Calculated properties

cubic HfRhPtIn in F-43m / DFT-r2SCAN / N(E_F) with SOC 0.51 per eV per atom
LaPd2Sn2 in C2/m / DFT-r2SCAN / N(E_F) with SOC 0.51 per eV per atom
hexagonal Zr5Pt3 in P63/mcm / DFT-r2SCAN / N(E_F) with SOC 0.90 per eV per atom / binding energy per atom relative to free atoms (SOC included) 6.34 eV atom⁻¹
rhombohedral Cs3ThU3Se8 in R-3m / r2SCAN+rVV10 / N(E_F) with SOC 0.09 per eV per atom
Ba2SnGeSe5 in Cmc21 / r2SCAN+rVV10 / N(E_F) with SOC 0.25 per eV per atom
Ba5Ga2Al3Sn in P-6m2 / DFT-r2SCAN / N(E_F) with SOC 0.23 per eV per atom
tetragonal PuNiAsN in P4/nmm / DFT-r2SCAN / N(E_F) with SOC 0.86 per eV per atom
tetragonal Ag9In2Sn in P4/mmm / DFT-r2SCAN / N(E_F) with SOC 0.30 per eV per atom
rhombohedral germanium monotelluride (GeTe) in R-3m / r2SCAN+rVV10 / N(E_F) with SOC 0.04 per eV per atom
ScZr3Sn in P-1 / DFT-r2SCAN / N(E_F) with SOC 0.74 per eV per atom
hexagonal CaPt2 in P63/mmc / DFT-r2SCAN / N(E_F) with SOC 0.48 per eV per atom / binding energy per atom relative to free atoms (SOC included) 5.06 eV atom⁻¹
tetragonal YPt6Ge in P4/mmm / DFT-r2SCAN / N(E_F) with SOC 0.48 per eV per atom
tetragonal Sc2TaRh5B2 in P4/mbm / DFT-r2SCAN / N(E_F) with SOC 0.31 per eV per atom / binding energy per atom relative to free atoms (SOC included) 6.27 eV atom⁻¹
rhombohedral In12SnBi7 in R-3 / r2SCAN+rVV10 / N(E_F) with SOC 0.42 per eV per atom
monoclinic Ti6RhIr5 in C2/m / DFT-r2SCAN / N(E_F) with SOC 0.74 per eV per atom / binding energy per atom relative to free atoms (SOC included) 6.34 eV atom⁻¹
Pa5CN4 in Immm / DFT-r2SCAN / N(E_F) with SOC 0.57 per eV per atom